Computed values

Task: estimate the DFT-r2SCAN result for Ba2Pd5Au5 (No. 47).
Answer: partial DOS of Ba 5d states at EF per eV and Ba atom 0.10, partial DOS of Pd 4d states at EF per eV and Pd atom 0.25 and partial DOS of Au 5d states at EF per eV and Au atom 0.055

Q: What does DFT-r2SCAN give for MgCoGa (No. 47)?
A: The partial DOS of Co 3d states at EF per eV and Co atom is 0.019, the partial DOS of Ga 4s states at EF per eV and Ga atom is 0.00 and the partial DOS of Ga 4p states at EF per eV and Ga atom is 0.006.

Q: What does DFT-r2SCAN give for Fe3Ge (No. 221)?
A: The partial DOS of Fe 3d states at EF per eV and Fe atom is 0.30, the partial DOS of Ge 4s states at EF per eV and Ge atom is 0.044 and the partial DOS of Ge 4p states at EF per eV and Ge atom is 0.31.

Q: What does DFT-r2SCAN give for Mg2Rh4Zn2B (No. 139)?
A: The partial DOS of Rh 4d states at EF per eV and Rh atom is 0.41, the partial DOS of Zn 3d states at EF per eV and Zn atom is 0.009 and the partial DOS of B 2p states at EF per eV and B atom is 0.16.

Task: estimate the DFT-r2SCAN result for HfPd7P2 (I4/mmm).
Answer: partial DOS of Hf 5d states at EF per eV and Hf atom 0.19, partial DOS of Pd 4d states at EF per eV and Pd atom 0.26 and partial DOS of P 3p states at EF per eV and P atom 0.51

Task: estimate the DFT-r2SCAN result for CaMg2Rh (No. 63).
Answer: partial DOS of Ca 3d states at EF per eV and Ca atom 0.36 and partial DOS of Rh 4d states at EF per eV and Rh atom 0.34

Q: What does DFT-r2SCAN give for Y2Fe3Al9 (No. 15)?
A: The partial DOS of Y 4d states at EF per eV and Y atom is 0.45, the partial DOS of Fe 3d states at EF per eV and Fe atom is 0.95 and the partial DOS of Al 3p states at EF per eV and Al atom is 0.19.

Task: estimate the DFT-r2SCAN result for SrAgSi (P-6m2).
Answer: partial DOS of Sr 4d states at EF per eV and Sr atom 0.43, partial DOS of Ag 4d states at EF per eV and Ag atom 0.11 and partial DOS of Si 3p states at EF per eV and Si atom 1.06

Task: estimate the DFT-r2SCAN result for Mg3Au2Ga (No. 71).
Answer: partial DOS of Au 5d states at EF per eV and Au atom 0.055, partial DOS of Ga 4s states at EF per eV and Ga atom 0.060 and partial DOS of Ga 4p states at EF per eV and Ga atom 0.64

Q: What does DFT-r2SCAN give for Sr2PdAu7 (No. 115)?
A: The partial DOS of Sr 4d states at EF per eV and Sr atom is 0.18, the partial DOS of Pd 4d states at EF per eV and Pd atom is 0.16 and the partial DOS of Au 5d states at EF per eV and Au atom is 0.050.

Q: What does DFT-r2SCAN give for Ca4In5Sn2 (No. 10)?
A: The partial DOS of Ca 3d states at EF per eV and Ca atom is 0.41, the partial DOS of In 5s states at EF per eV and In atom is 0.066, the partial DOS of In 5p states at EF per eV and In atom is 0.48, the partial DOS of Sn 5s states at EF per eV and Sn atom is 0.049 and the partial DOS of Sn 5p states at EF per eV and Sn atom is 0.37.

Q: What does DFT-r2SCAN give for Th3AgC (No. 63)?
A: The partial DOS of Th 6d states at EF per eV and Th atom is 0.79, the partial DOS of Th 5f states at EF per eV and Th atom is 0.23, the partial DOS of Ag 4d states at EF per eV and Ag atom is 0.054 and the partial DOS of C 2p states at EF per eV and C atom is 0.18.

Q: What does DFT-r2SCAN give for SrCoAuP (No. 129)?
A: The partial DOS of Sr 4d states at EF per eV and Sr atom is 0.45, the partial DOS of Co 3d states at EF per eV and Co atom is 0.75, the partial DOS of Au 5d states at EF per eV and Au atom is 0.050 and the partial DOS of P 3p states at EF per eV and P atom is 0.34.

Task: estimate the DFT-r2SCAN result for CrCo2Zn (No. 123).
Answer: partial DOS of Cr 3d states at EF per eV and Cr atom 0.87, partial DOS of Co 3d states at EF per eV and Co atom 0.48 and partial DOS of Zn 3d states at EF per eV and Zn atom 0.015

Task: estimate the DFT-r2SCAN result for W3Fe3N (Fd-3m).
Answer: partial DOS of W 5d states at EF per eV and W atom 0.83, partial DOS of Fe 3d states at EF per eV and Fe atom 0.77 and partial DOS of N 2p states at EF per eV and N atom 0.10

Q: What does DFT-r2SCAN give for Pd8Cu2Ga (No. 12)?
A: The partial DOS of Pd 4d states at EF per eV and Pd atom is 0.98, the partial DOS of Cu 3d states at EF per eV and Cu atom is 0.25, the partial DOS of Ga 4s states at EF per eV and Ga atom is 0.086 and the partial DOS of Ga 4p states at EF per eV and Ga atom is 0.17.

Q: What does DFT-r2SCAN give for Mg6Ga5Ge (No. 65)?
A: The partial DOS of Ga 4s states at EF per eV and Ga atom is 0.086, the partial DOS of Ga 4p states at EF per eV and Ga atom is 0.43, the partial DOS of Ge 4s states at EF per eV and Ge atom is 0.071 and the partial DOS of Ge 4p states at EF per eV and Ge atom is 0.41.

Task: estimate the DFT-r2SCAN result for Sr6PtAg2N (P21/c).
Answer: partial DOS of Sr 4d states at EF per eV and Sr atom 0.62, partial DOS of Pt 5d states at EF per eV and Pt atom 0.066, partial DOS of Ag 4d states at EF per eV and Ag atom 0.021 and partial DOS of N 2p states at EF per eV and N atom 0.35

Task: estimate the DFT-r2SCAN result for Ta2NbRh3 (P4/mmm).
Answer: partial DOS of Ta 5d states at EF per eV and Ta atom 0.89, partial DOS of Nb 4d states at EF per eV and Nb atom 0.91 and partial DOS of Rh 4d states at EF per eV and Rh atom 0.38

Q: What does DFT-r2SCAN give for Ti3TlN (No. 221)?
A: The partial DOS of Ti 3d states at EF per eV and Ti atom is 0.65, the partial DOS of Tl 6s states at EF per eV and Tl atom is 0.003, the partial DOS of Tl 6p states at EF per eV and Tl atom is 0.048 and the partial DOS of N 2p states at EF per eV and N atom is 0.047.

Q: What does DFT-r2SCAN give for TiTaNbW (No. 216)?
A: The partial DOS of Ti 3d states at EF per eV and Ti atom is 1.30, the partial DOS of Ta 5d states at EF per eV and Ta atom is 0.84, the partial DOS of Nb 4d states at EF per eV and Nb atom is 0.86 and the partial DOS of W 5d states at EF per eV and W atom is 0.61.

Task: estimate the DFT-r2SCAN result for Sr4Zn2GaSi5 (P-6m2).
Answer: partial DOS of Sr 4d states at EF per eV and Sr atom 0.37, partial DOS of Zn 3d states at EF per eV and Zn atom 0.013, partial DOS of Ga 4s states at EF per eV and Ga atom 0.047, partial DOS of Ga 4p states at EF per eV and Ga atom 0.23 and partial DOS of Si 3p states at EF per eV and Si atom 0.28

Task: estimate the DFT-r2SCAN result for ScNiPtIn (No. 216).
Answer: partial DOS of Sc 3d states at EF per eV and Sc atom 0.43, partial DOS of Ni 3d states at EF per eV and Ni atom 0.60, partial DOS of Pt 5d states at EF per eV and Pt atom 0.24, partial DOS of In 5s states at EF per eV and In atom 0.045 and partial DOS of In 5p states at EF per eV and In atom 0.32

Task: estimate the DFT-r2SCAN result for Cr23C6 (No. 225).
Answer: partial DOS of Cr 3d states at EF per eV and Cr atom 0.59 and partial DOS of C 2p states at EF per eV and C atom 0.066